DFT results

Calculations on BiInF6 in R-3 with DFT-PBEsol (remark: doubtful) yield a volume of 18.4 A^3/atom.

With GAM, we obtain for Hf₃WC₄ in Pm3̄m a volume of 11.6 A^3/atom.

Calculations on Zn₂Ni₃Si in R3̄m with DFT (LDA) yield a volume of 11.6 A^3/atom.

Calculations on Cd₄ZnSeTe₄ in I4̄m2 with DFT (LDA) yield a volume of 30.7 A^3/atom.

Calculations on GaAl₄P₂N₃ in C2 with PET-OMAD-S (machine-learned potential) yield a volume of 13.8 A^3/atom.

With rVV10, we obtain for SrPbO₂ in Pmc2₁ a volume of 18.1 A^3/atom.

Calculations on ZrAu₂Ga in I4/mmm with DFT-PBEsol yield a volume of 17.8 A^3/atom.

With SevenNet-l3i5 (machine-learned potential), we obtain for La2LuAlO6 in R-3 a volume of 12.9 A^3/atom.

With r2SCAN+SOC, we obtain for Mg2InN in R-3m a volume of 16.9 A^3/atom.

Calculations on layered perovskite Rb₂MgF₄ with DFT-PBEsol yield a volume of 16.1 A^3/atom.

Calculations on Hf₃Cu₂ in I4/mmm (at a pressure of 4 GPa) with DFT-HSE06 yield a volume of 17.7 A^3/atom.

With r2SCAN+SOC, we obtain for Be₃PbS₃Se in P3m1 a volume of 18.9 A^3/atom.

With DFT-r2SCAN, we obtain for BaSbO₃ in P1̄ a volume of 15.3 A^3/atom.

Calculations on TiNiCu in I4mm with WC yield a volume of 12.5 A^3/atom.

With DFT-PBEsol, we obtain for Cd₆ZrO₈ in Fm3̄m a volume of 13.8 A^3/atom.

Calculations on Ba₃Al₂MoO₉ in P3̄m1 (at a pressure of 4 GPa) with DFT-HSE06 yield a volume of 12.0 A^3/atom.

With PET-OMat-S (machine-learned potential), we obtain for La₂AlSi₂ in Immm a volume of 23.4 A^3/atom.

With MACE-MPA-0 (machine-learned potential), we obtain for HfTaNbRu₃ in P4mm a volume of 16.4 A^3/atom.

With DFT (LDA), we obtain for AuAg2Zn in C2/m a volume of 15.5 A^3/atom.

With PET-OMat-S (machine-learned potential), we obtain for cesium hexachloroantimonate (CsSbCl₆) in R3̄ a volume of 34.7 A^3/atom.

With DFT-PBEsol, we obtain for Mg₂SnGeN₄ in Pc a volume of 12.8 A^3/atom.

With DFT-PBEsol, we obtain for Cs₅AuO₂Te in P4/mmm a volume of 37.7 A^3/atom.

Calculations on PbCdSn₂Se₄ in P2/m with HISS yield a volume of 26.5 A^3/atom.

Calculations on TaAuAl in I4mm with DFT-PBEsol yield a volume of 16.3 A^3/atom.

With r2SCAN+SOC, we obtain for Cu3AuSb8 in C2/m a volume of 23.9 A^3/atom.

Calculations on Pd₃Cu₂Ge in Cmmm (-3% uniaxial deformation along [010]) with DFT-PBEsol yield a volume of 13.4 A^3/atom.

With DFT-PBEsol, we obtain for LiSc2TaO6 in P21/c a volume of 10.9 A^3/atom.

Calculations on Ta₂V₅ in I4/mmm with DFT-r2SCAN yield a volume of 14.7 A^3/atom.

With DFT-r2SCAN, we obtain for Zr₂ZnGa₃ in R3̄m a volume of 16.8 A^3/atom.

Calculations on SrCaLi2P2 in P-3m1 with DFT-PBEsol yield a volume of 20.0 A^3/atom.

Calculations on LiNiBr4 in I-4 with r2SCAN0 (remark: not the ground state) yield a volume of 31.0 A^3/atom.

With DFT-HSE06, we obtain for Cs₃RbTlBr₅ in P1 a volume of 46.2 A^3/atom.